Computed values

Compound	Symmetry	Case	Method	Remark	Result
orthorhombic ZnSr2S3	Pnma	at 300 K	DFT-r2SCAN	-	median v_g (heat carriers, lowest-κ direction) 2.0 km s⁻¹; median heat-carrier lifetime in the least thermally conductive direction 10 ps
rhombohedral ErNaSe2	R-3m	-	DFT-r2SCAN	-	wavenumber of the highest-lying longitudinal polar phonon 222 1/cm
tetragonal SnZrCrO6	P42nm	-	r2SCAN+U	-	rms vibrational amplitude of chromium in the c direction at 298 K 0.052 angstrom; Cr RMS displacement ⊥ c at 298 K 0.061 angstrom; rms vibrational amplitude of zirconium in the c direction at 298 K 0.058 angstrom; Zr RMS displacement ⊥ c at 298 K 0.074 angstrom; rms vibrational amplitude of tin in the c direction at 298 K 0.052 angstrom; Sn RMS displacement ⊥ c at 298 K 0.061 angstrom
strontianite (SrCO3)	Pnma	holes	r2SCAN + SOC	-	thermopower S with 1e+18 carriers/cm³ at 900 K 807 uV/K; thermopower S with 1e+19 carriers/cm³ at 900 K 608 uV/K; thermopower S with 1e+20 carriers/cm³ at 900 K 410 uV/K; thermopower S with 1e+21 carriers/cm³ at 900 K 212 uV/K
MgRu2O6	P42/mnm	at 600 K	DFT-r2SCAN	-	κ_L,a 8.5 W/m·K; κ_L along b 8.5 W/m·K; κ_ph ∥ c 10 W/m·K
monoclinic AuCuNa4As2	C2/m	at 300 K	DFT-r2SCAN	-	cubic force at classical thermal amplitudes (% of harmonic) 25; four-phonon percentage of the total scattering rate of heat-carrying phonons 12; coherence contribution to lattice thermal conductivity in percent 10
orthorhombic SnAl2O4F2	Pnma	at 600 K	DFT-r2SCAN	-	κ_L,a 4.1 W/m·K; κ_L along b 4.7 W/m·K; κ_ph ∥ c 3.9 W/m·K
monoclinic Ba2GeSe4	P21/m	-	DFT-r2SCAN	-	hole Fröhlich mass 0.84 m0; electron Fröhlich mass 0.47 m0
rhombohedral Ir2S3	R-3c	-	DFT-r2SCAN	-	average on-site harmonic force constant for iridium 329 N/m; average on-site harmonic force constant for sulfur 253 N/m
AgCuPS4	I-4	-	DFT-r2SCAN	-	average on-site harmonic force constant for silver 58 N/m; average on-site harmonic force constant for copper 84 N/m; average on-site harmonic force constant for phosphorus 319 N/m; average on-site harmonic force constant for sulfur 151 N/m
monoclinic VCr2S4	Cm	-	DFT-r2SCAN	-	average on-site harmonic force constant for chromium 161 N/m; average on-site harmonic force constant for vanadium 154 N/m; average on-site harmonic force constant for sulfur 154 N/m
defect chalcopyrite Ga2CdS4	I-4	-	DFT-r2SCAN	-	root-mean-square displacement of Cd along one axis at 0 K 0.045 angstrom; root-mean-square displacement of Ga along one axis at 0 K 0.044 angstrom; root-mean-square displacement of S along one axis at 0 K 0.053 angstrom
monoclinic MgV2O10P2	C2/m	-	r2SCAN+U	-	u_rms(P) along a at 298 K 0.067 angstrom; √⟨u_b²⟩ of P at 298 K 0.068 angstrom; rms vibrational amplitude of phosphorus in the c direction at 298 K 0.058 angstrom; u_rms(O) along a at 298 K 0.085 angstrom; √⟨u_b²⟩ of O at 298 K 0.097 angstrom; rms vibrational amplitude of oxygen in the c direction at 298 K 0.087 angstrom
NaLaMgWO6	C2/m	electrons	HSE06 + SOC	-	thermopower S with 1e+18 carriers/cm³ at room temperature -595 uV/K; thermopower S with 1e+19 carriers/cm³ at room temperature -397 uV/K; thermopower S with 1e+20 carriers/cm³ at room temperature -202 uV/K; thermopower S with 1e+21 carriers/cm³ at room temperature -46 uV/K
MgAl2GeN4	I-42m	-	DFT-r2SCAN	without LO-TO splitting	ω_max(Γ) 736 1/cm
In4Sn3O12	P1	-	DFT-r2SCAN	signs depend on the cell's orientation	electronic EO coefficient r33^el -0.11 pm/V; electronic EO coefficient r22^el -0.28 pm/V; electronic EO coefficient r32^el 0.03 pm/V; electronic EO coefficient r43^el 0.03 pm/V; electronic EO coefficient r23^el 0.03 pm/V; electronic EO coefficient r13^el -0.04 pm/V